| Crystal | Symmetry | System | Theory | Remark | Result |
|---|---|---|---|---|---|
| orthorhombic Sb2Se3 | Pnma | Pd on Sb's site, on the 4c site with 5 Se neighbours at a mean 2.84 Å | DD-RSH-CAM | - | E_ZPL (electron capture, initial charge 0) 0.88 eV; relaxation energy for electron capture in charge state 0 0.55 eV; mean energy of the phonons coupled to electron capture by a center of charge 0 15 meV; S (Huang–Rhys, lower bound) for e⁻ capture at q = 0 37.6; classical energy barrier to non-radiative electron capture by the defect in charge state 0 0.05 eV |
| α-AlF₃ | - | vanadium at the aluminum position | DD-RSH-CAM | this method missed its lab check on levels | E_ZPL (electron capture, initial charge +1) 10.06 eV; relaxation energy for electron capture in charge state +1 1.92 eV; mean energy of the phonons coupled to electron capture by a center of charge +1 94 meV; S (Huang–Rhys, lower bound) for e⁻ capture at q = +1 20.5; classical energy barrier to non-radiative electron capture by the defect in charge state +1 8.64 eV; luminescence band maximum for radiative capture of an electron by the defect with charge +1 8.14 eV |
| ferroelectric LiNbO3 | R3c | Br on O's site | r2SCAN with HSE06 band edges | this method missed its lab check on levels | E_ZPL (electron capture, initial charge +2) 3.83 eV; relaxation energy for electron capture in charge state +2 1.20 eV; mean energy of the phonons coupled to electron capture by a center of charge +2 54 meV; S (Huang–Rhys, lower bound) for e⁻ capture at q = +2 22.1; classical energy barrier to non-radiative electron capture by the defect in charge state +2 1.45 eV; emission bandwidth at 300 K for electron capture by a center of charge +2 0.68 eV |
| Si₂CN₄ | Aea2 | rhodium at the carbon position | HSE06 hybrid DFT | - | ZPL for capture of a valence-band hole (initial charge state -1) 2.90 eV; Franck–Condon relaxation energy on hole trapping by the -1 charge state 1.21 eV; mean phonon energy of the q → q + 1 hole-capture transition with q = -1 76 meV; lower bound to the Huang-Rhys S factor for hole capture at a centre in charge state -1 16.0; classical barrier for nonradiative hole capture in charge state -1 0.59 eV; PL peak position for radiative hole capture by the -1 charge state 1.69 eV |
| Mg3CdTe4 | P-43m | In on Cd's site, an ordered alloy | DD-RSH-CAM | a charge may not be stable; this method missed its lab check on levels | ZPL for capture of a valence-band hole (initial charge state 0) 2.59 eV; Franck–Condon relaxation energy on hole trapping by the 0 charge state 0.54 eV; mean phonon energy of the q → q + 1 hole-capture transition with q = 0 18 meV; lower bound to the Huang-Rhys S factor for hole capture at a centre in charge state 0 29.5; classical barrier for nonradiative hole capture in charge state 0 1.92 eV; PL peak position for radiative hole capture by the 0 charge state 2.04 eV |
| ordered In₀.₅Al₀.₅P | P4̄m2 | nickel at the indium position | HSE06 hybrid DFT | this method missed its lab check on levels | E_ZPL (electron capture, initial charge 0) 1.89 eV; relaxation energy for electron capture in charge state 0 0.22 eV; mean energy of the phonons coupled to electron capture by a center of charge 0 38 meV; S (Huang–Rhys, lower bound) for e⁻ capture at q = 0 5.9; classical energy barrier to non-radiative electron capture by the defect in charge state 0 3.13 eV; luminescence band maximum for radiative capture of an electron by the defect with charge 0 1.67 eV |
| ordered Sc₀.₁₂₅Al₀.₈₇₅N | Cm | erbium at the scandium position, ordered phase of the alloy | DD-RSH-CAM | - | E_ZPL (electron capture, initial charge +1) 4.99 eV; relaxation energy for electron capture in charge state +1 0.84 eV; mean energy of the phonons coupled to electron capture by a center of charge +1 72 meV; S (Huang–Rhys, lower bound) for e⁻ capture at q = +1 11.7; classical energy barrier to non-radiative electron capture by the defect in charge state +1 5.17 eV; luminescence band maximum for radiative capture of an electron by the defect with charge +1 4.16 eV |
| ζ-Nb₂O₅ | - | potassium at the niobium position | r2SCAN with HSE06 band edges | - | E_ZPL (electron capture, initial charge -1) 2.14 eV; relaxation energy for electron capture in charge state -1 1.11 eV; mean energy of the phonons coupled to electron capture by a center of charge -1 81 meV; S (Huang–Rhys, lower bound) for e⁻ capture at q = -1 13.8; classical energy barrier to non-radiative electron capture by the defect in charge state -1 0.24 eV; emission bandwidth at 300 K for electron capture by a center of charge -1 0.74 eV |
| ordered PbZr₀.₅Ti₀.₅O₃ | R3m | cobalt interstitial | r2SCAN with HSE06 band edges | a lower state may be missing | ZPL for capture of a valence-band hole (initial charge state +1) 2.38 eV; Franck–Condon relaxation energy on hole trapping by the +1 charge state 1.22 eV; mean phonon energy of the q → q + 1 hole-capture transition with q = +1 50 meV; classical barrier for nonradiative hole capture in charge state +1 0.28 eV; PL band width W(300 K) for hole capture by the +1 state 0.67 eV |
| hexagonal CdS | - | iridium at the cadmium position | HSE06 hybrid DFT | - | E_ZPL (electron capture, initial charge +1) 1.25 eV; relaxation energy for electron capture in charge state +1 0.44 eV; mean energy of the phonons coupled to electron capture by a center of charge +1 32 meV; S (Huang–Rhys, lower bound) for e⁻ capture at q = +1 13.8; classical energy barrier to non-radiative electron capture by the defect in charge state +1 0.38 eV; luminescence band maximum for radiative capture of an electron by the defect with charge +1 0.81 eV |
| YAG (Y₃Al₅O₁₂) | Ia3̄d | cadmium at the yttrium position | r2SCAN with HSE06 band edges + a polaron self-interaction correction | this method missed its lab check on levels | E_ZPL (electron capture, initial charge 0) 4.81 eV; relaxation energy for electron capture in charge state 0 1.04 eV; mean energy of the phonons coupled to electron capture by a center of charge 0 67 meV; S (Huang–Rhys, lower bound) for e⁻ capture at q = 0 15.6; classical energy barrier to non-radiative electron capture by the defect in charge state 0 3.40 eV; emission bandwidth at 300 K for electron capture by a center of charge 0 0.67 eV |
| ordered Ga₀.₂₅Al₀.₇₅P | P4̄3m | boron at the phosphorus position, ordered phase of the alloy | DD-RSH-CAM | - | E_ZPL (electron capture, initial charge -1) 1.16 eV; relaxation energy for electron capture in charge state -1 0.36 eV; mean energy of the phonons coupled to electron capture by a center of charge -1 46 meV; S (Huang–Rhys, lower bound) for e⁻ capture at q = -1 7.7; classical energy barrier to non-radiative electron capture by the defect in charge state -1 0.46 eV; luminescence band maximum for radiative capture of an electron by the defect with charge -1 0.81 eV |